First-principles data

A neutral Se atom on P's site in H-covered InP(001)-2×2 (one H on each dimer, 1.39 nm² cell) was studied in r2SCAN+rVV10, where its average Se–host bond length for Se in the third atomic layer equals 2.69 Å, its average Se bond length to host neighbours, 5th atomic layer equals 2.73 Å, its mean length of the Se atom's bonds to the host (in the seventh atomic layer) equals 2.73 Å and its mean Se–host bond length in the ninth atomic layer equals 2.72 Å.